Simulation summary

At the r2SCAN+D3(BJ) level, AgCuN (P-6m2) shows a calculated band gap of 0.00 eV.

According to PBEsol, MgIn₄P₄O (P-43m) has a density of 5.103 g/cm³, a mean distance to the nearest neighbour of 2.337 Å, a lattice constant a of 5.876 Å and a mean distance from the In site to its first shell of neighbours of 2.204 Å.

At the SevenNet-0 (machine-learned potential) level, LiAlZr₂O₆ (P4/mmm) shows a formation energy of -2.24 eV/atom.

According to MACE-MPA-0 (machine-learned potential), half-Heusler IrMnSb (F-43m) (biaxial ε∥ = +1.5%, (111) plane) has a volume of 19.3 Å³/atom.

At the r²SCAN level, FeGa₃ (P4₂/mnm) (biaxial ε∥ = -1%, (001) plane) (remark: doubtful) shows an electron effective mass of 0.88 m_e.

According to r²SCAN, TaVN₂ (Amm2) has a density of states within about 0.2 eV of the Fermi level of 0.076 states/eV per atom.

At the GW (G₀W₀@PBE) level, Pb₂ZrSnO₆ (P4/mmm) shows a calculated band gap of 2.89 eV.

At the PBE level, RbCaBr2I (Pmma) (+2.4% uniaxial strain along [001]) (remark: doubtful) shows a hole mass (harmonic mean over directions) of 1.024 m_e.

According to SevenNet-l3i5 (machine-learned potential), TaWMoAl (F-43m) has a shear modulus (Hill average) of 44.24 GPa, a Young's modulus (Hill average) of 125.0 GPa, an elastic constant C11 of 261.2 GPa, an elastic constant C12 of 225.4 GPa, an elastic constant C44 of 79.70 GPa and a Poisson's ratio (Hill average) of 0.412.

According to rev-vdW-DF2, PbBeSSe (P-6m2) has a density of states within about 0.2 eV of the Fermi level of 0.202 states/eV per atom.

According to GW (G₀W₀@PBE), GaAlPAs (Pmm2) (biaxial ε∥ = +1%, (001) plane) has a calculated band gap of 1.94 eV.

At the r2SCAN+rVV10 level, NbSnSSe₃ (P3m1) shows a volume of 23.1 Å³/atom.